crystal  symmetry  case  method  remark  calculated VBM–CBM gap [eV]
CdCu<sub>2</sub>HfSe<sub>2</sub>Te<sub>2</sub>  Fmm2, No. 42  -  GGA-PBEsol  -  0.7
AgAl<sub>3</sub>Bi<sub>2</sub>Se<sub>2</sub>  P-4m2, No. 115  -  LAK  -  0.2
F<sub>6</sub>In<sub>2</sub>V  C2/m, No. 12  spins antiparallel between neighbouring (110) planes  GGA-PBEsol  doubtful: the gap is so narrow that the bands may be crossed or inverted  0.1
Sr6LiMgIn4  C2/m  -  HISS  -  0.0